First-principles data

| crystal | system | method | remark | result |
|---|---|---|---|---|
| a-Al₂O₃ with an OH site density of 7.2 sites/nm² | reaction O-H* + AlMe3 → O-AlMe2* + CH4 (AlMe3 = trimethylaluminium) at a full inhibitor layer of acetic acid (bound by AcOH + OH* → C2H3O2* + H2O; 5.4 per nm²), less one molecule per cell,, lateral cell area 1.11 nm², under 10 Pa of gas | transition-state theory on r2SCAN+rVV10 | not checked against measurements; one patch of a glass that a learned potential made; the reference layer relaxed to a lower form; the slab has a lower form; with estimated vibrations | −kB d ln k_des/d(1/T) of the gaseous product at 250 °C 0.02 eV; lg(A/s⁻¹), desorption of the gaseous product, T = 250 °C 13.1; log10(k_des/s⁻¹) of the gaseous product at 250 °C 12.9 |
| a-HfO₂ with an OH site density of 6.7 sites/nm² | reaction [C6H5N]H* + Hf(NEtMe)4 → [C6H5N]Hf(NEtMe)3* + HNEtMe (Hf(NEtMe)4 = tetrakis(ethylmethylamido)hafnium) at a full inhibitor layer of aniline (bound by aniline + OH* → C6H6N* + H2O; 4.2 per nm²), less one molecule per cell,, lateral cell area 1.19 nm², under 10 Pa of gas | transition-state theory on rev-vdW-DF2//r2SCAN+rVV10 | not checked against measurements; one patch of a glass that a learned potential made; with estimated vibrations | −kB d ln k_des/d(1/T) of the gaseous product at 250 °C 0.03 eV; log10(k_des/s⁻¹) of the gaseous product at 250 °C 12.7; log10 of the fraction of impinging molecules that react at 250 °C -11.5 |
| N-MoF₅* on amorphous Si₃N₄ (4.3 NH₂ nm⁻², 4.3 NH nm⁻²) formed from MoF₆ and N-H* by HF elimination | reaction MoF5* + H2 → MoHF4* + HF, lateral cell area 1.16 nm², under 10 Pa of gas | transition-state theory on optB88-vdW//r2SCAN+rVV10 | not checked against measurements; its edge-sharing tetrahedra may be unusually reactive; one patch of a glass that a learned potential made; the precursor's own reaction is doubtful; the slab has a lower form | −kB d ln k_des/d(1/T) of the gaseous product at 250 °C 0.60 eV; log10(k_des/s⁻¹) of the gaseous product at 250 °C 9.9 |
| SiOCH, modeled as methylated amorphous SiO₂ with 2.8 Si-CH₃ and 1.4 OH per nm² | reaction Ru(tmm)(CO)3 → Ru(tmm)(CO)2* + CO (Ru(tmm)(CO)3 = tricarbonyl(trimethylenemethane)ruthenium) at a full inhibitor layer of butyl(dimethylamino)dimethylsilane (bound by SiMe2(nBu)(NMe2) + H* → SiC6H15* + C2H7N; 0.7 per nm²), lateral cell area 1.45 nm², under 10 Pa of gas | transition-state theory on optB88-vdW//r2SCAN+rVV10 | not checked against measurements; one patch of a glass that a learned potential made; the slab may have a lower form; with estimated vibrations | −kB d ln k_des/d(1/T) of the gaseous product at 250 °C 0.26 eV; log10(k_des/s⁻¹) of the gaseous product at 250 °C 11.5 |